Calculated properties

According to r2SCAN+U+rVV10, RbCo2PdBr8 in P-1, no. 2 has a me* (DOS) of 5.2 m_0, an effective density of states in the conduction band at 300 K of 3e+20 cm^-3, a spacing of the two lowest conduction bands in the spin channel of the CBM of 1.93 eV, a spin splitting between the conduction band edges of 0.23 eV, a mh* of 2.0 m_0 and a m*_DOS,h of 1.4 m_0.

At the r2SCAN+U level, MgCoP2O7 in P-1, no. 2 shows a me* (DOS) of 32 m_0, an effective density of states in the conduction band at 300 K of 4.6e+21 cm^-3, a spacing of the two lowest conduction bands in the spin channel of the CBM of 0.00 eV, a mh* of 29 m_0, a m*_DOS,h of 14 m_0 and an effective density of states for holes at T = 300 K of 1.4e+21 cm^-3.

At the r²SCAN level, Ba4Ti2IrO10 in Cmce, no. 64 shows a me* (DOS) of 11 m_0, an effective density of states in the conduction band at 300 K of 8.7e+20 cm^-3, a spacing of the two lowest conduction bands in the spin channel of the CBM of 0.00 eV, a mh* of 50 m_0, a m*_DOS,h of 12 m_0 and an effective density of states for holes at T = 300 K of 1.1e+21 cm^-3.

At the r2SCAN+rVV10 level, TlUTe2Cl in P2_1/m, no. 11 shows a me* (DOS) of 4.3 m_0, an effective density of states in the conduction band at 300 K of 2.3e+20 cm^-3, a spacing of the two lowest conduction bands in the spin channel of the CBM of 0.16 eV, a mh* of 1.3 m_0, a m*_DOS,h of 3.8 m_0 and an effective density of states for holes at T = 300 K of 1.8e+20 cm^-3.

Measurements on Ag2S (α, monoclinic, P21/c) find a hole mass of 7.8 m_e (density-of-states). According to r²SCAN, Ag2S in Ama2, no. 40 has a me* (DOS) of 0.89 m_0, an effective density of states in the conduction band at 300 K of 2.1e+19 cm^-3, an energy offset of the second conduction band from the first of 0.60 eV, a mh* of 0.65 m_0, a m*_DOS,h of 1.5 m_0 and an effective density of states for holes at T = 300 K of 4.8e+19 cm^-3.

According to r2SCAN+U, KCo3Fe(PO4)3 in Pnnm, no. 58 has a me* (DOS) of 24 m_0, an effective density of states in the conduction band at 300 K of 2.9e+21 cm^-3, a spacing of the two lowest conduction bands in the spin channel of the CBM of 0.00 eV, a spin splitting between the conduction band edges of 0.54 eV, a m*_DOS,h of 13 m_0 and an effective density of states for holes at T = 300 K of 1.2e+21 cm^-3.

According to r²SCAN, Y2Zr2S7 in Imm2 has a me* (DOS) of 0.84 m_0, an effective density of states in the conduction band at 300 K of 1.9e+19 cm^-3, an energy offset of the second conduction band from the first of 1.04 eV, a mh* of 0.58 m_0, a m*_DOS,h of 0.80 m_0 and an effective density of states for holes at T = 300 K of 1.8e+19 cm^-3.

At the r2SCAN+rVV10 level, Sr5As4 in Cmce shows a me* (DOS) of 3.3 m_0, an effective density of states in the conduction band at 300 K of 1.5e+20 cm^-3, an energy offset of the second conduction band from the first of 0.00 eV, a mh* of 0.85 m_0, a m*_DOS,h of 2.0 m_0 and an effective density of states for holes at T = 300 K of 6.9e+19 cm^-3.

At the r2SCAN+U level, garnet-type Mn3Cr2Ge3O12 shows a me* (DOS) of 0.23 m_0, an effective density of states in the conduction band at 300 K of 2.7e+18 cm^-3, a spacing of the two lowest conduction bands in the spin channel of the CBM of 0.43 eV, a spin splitting between the conduction band edges of 0.21 eV, a mh* of 2.2 m_0 and a m*_DOS,h of 2.8 m_0.

According to r2SCAN+rVV10, Cs2As3 in Fmmm, no. 69 has a me* (DOS) of 1.3 m_0, an effective density of states in the conduction band at 300 K of 3.7e+19 cm^-3, an energy offset of the second conduction band from the first of 0.21 eV, a mh* of 0.71 m_0, a m*_DOS,h of 0.77 m_0 and an effective density of states for holes at T = 300 K of 1.7e+19 cm^-3.

At the r2SCAN+U level, Na2VCl4 in Cmmm, no. 65 shows a me* (DOS) of 5.7 m_0, an effective density of states in the conduction band at 300 K of 3.4e+20 cm^-3, a spacing of the two lowest conduction bands in the spin channel of the CBM of 0.11 eV, a mh* of 26 m_0, a m*_DOS,h of 22 m_0 and an effective density of states for holes at T = 300 K of 2.6e+21 cm^-3.

According to r²SCAN, PrZnSbO in P4/nmm, no. 129 has a me* (DOS) of 0.31 m_0, an effective density of states in the conduction band at 300 K of 4.4e+18 cm^-3, an energy offset of the second conduction band from the first of 1.03 eV, a mh* of 0.35 m_0, a m*_DOS,h of 2.5 m_0 and an effective density of states for holes at T = 300 K of 1e+20 cm^-3.

At the r²SCAN level, K3Na2RhF9 in C2/m, no. 12 shows a me* (DOS) of 25 m_0, an effective density of states in the conduction band at 300 K of 3.2e+21 cm^-3, a spacing of the two lowest conduction bands in the spin channel of the CBM of 2.28 eV, a mh* of 5.8 m_0, a m*_DOS,h of 14 m_0 and an effective density of states for holes at T = 300 K of 1.3e+21 cm^-3.

According to r²SCAN, alpha-KB3H8 has a me* (DOS) of 4.1 m_0, an effective density of states in the conduction band at 300 K of 2.1e+20 cm^-3, an energy offset of the second conduction band from the first of 0.00 eV, a mh* of 2.2 m_0, a m*_DOS,h of 2.7 m_0 and an effective density of states for holes at T = 300 K of 1.1e+20 cm^-3.

According to r2SCAN+U, NaNiZr2F11 in C2/m, no. 12 has a me* (DOS) of 28 m_0, an effective density of states in the conduction band at 300 K of 3.8e+21 cm^-3, a spacing of the two lowest conduction bands in the spin channel of the CBM of 0.04 eV, a mh* of 21 m_0, a m*_DOS,h of 16 m_0 and an effective density of states for holes at T = 300 K of 1.7e+21 cm^-3.

According to r2SCAN+rVV10, Cs3OBr in P6_3/mmc, no. 194 has a me* (DOS) of 0.37 m_0, an effective density of states in the conduction band at 300 K of 5.7e+18 cm^-3, an energy offset of the second conduction band from the first of 1.00 eV, a mh* of 11 m_0, a m*_DOS,h of 25 m_0 and an effective density of states for holes at T = 300 K of 3.1e+21 cm^-3.

According to r²SCAN, LaIrF6 in Fm-3m, no. 225 has a me* (DOS) of 7.6 m_0, an effective density of states in the conduction band at 300 K of 5.3e+20 cm^-3, an energy offset of the second conduction band from the first of 0.00 eV, a mh* of 8.2 m_0, a m*_DOS,h of 28 m_0 and an effective density of states for holes at T = 300 K of 3.8e+21 cm^-3.

According to r2SCAN+rVV10, Rb3LaCe2Se6 in C2/m, no. 12 has a me* (DOS) of 22 m_0, an effective density of states in the conduction band at 300 K of 2.7e+21 cm^-3, a spacing of the two lowest conduction bands in the spin channel of the CBM of 0.00 eV, a m*_DOS,h of 31 m_0, an effective density of states for holes at T = 300 K of 4.3e+21 cm^-3 and a VB1–VB2 splitting in the spin channel of the VBM of 1.54 eV.

According to r²SCAN, Na6CuF8 in I4/mmm, no. 139 has a me* (DOS) of 10 m_0, an effective density of states in the conduction band at 300 K of 8.2e+20 cm^-3, a spacing of the two lowest conduction bands in the spin channel of the CBM of 3.08 eV, a spin splitting between the conduction band edges of 2.95 eV, a mh* of 30 m_0 and a m*_DOS,h of 12 m_0.

According to r2SCAN+rVV10, Fr2LiCmBr6 in Fm-3m, no. 225 has a me* (DOS) of 18 m_0, an effective density of states in the conduction band at 300 K of 1.9e+21 cm^-3, a spacing of the two lowest conduction bands in the spin channel of the CBM of 0.12 eV, a spin splitting between the conduction band edges of 0.96 eV, a mh* of 1.8 m_0 and a m*_DOS,h of 5.2 m_0.

At the r²SCAN level, Ca2P2O7·2H2O in P-1 shows a me* (DOS) of 0.54 m_0, an effective density of states in the conduction band at 300 K of 1e+19 cm^-3, an energy offset of the second conduction band from the first of 1.26 eV, a mh* of 10 m_0, a m*_DOS,h of 14 m_0 and an effective density of states for holes at T = 300 K of 1.3e+21 cm^-3.

At the r²SCAN level, La2(SeO3)3 in Pnma, no. 62 shows a me* (DOS) of 5.4 m_0, an effective density of states in the conduction band at 300 K of 3.1e+20 cm^-3, an energy offset of the second conduction band from the first of 0.00 eV, a mh* of 2.7 m_0, a m*_DOS,h of 3.4 m_0 and an effective density of states for holes at T = 300 K of 1.6e+20 cm^-3.

At the r2SCAN+rVV10 level, TlZnRuCl6 in P312, no. 149 shows a me* (DOS) of 6.4 m_0, an effective density of states in the conduction band at 300 K of 4.1e+20 cm^-3, a spacing of the two lowest conduction bands in the spin channel of the CBM of 1.21 eV, a mh* of 9.4 m_0, a m*_DOS,h of 7.8 m_0 and an effective density of states for holes at T = 300 K of 5.5e+20 cm^-3.

At the r²SCAN level, Na2CaTeS4 in Imma, no. 74 shows a me* (DOS) of 0.64 m_0, an effective density of states in the conduction band at 300 K of 1.3e+19 cm^-3, an energy offset of the second conduction band from the first of 1.05 eV, a mh* of 0.76 m_0, a m*_DOS,h of 0.89 m_0 and an effective density of states for holes at T = 300 K of 2.1e+19 cm^-3.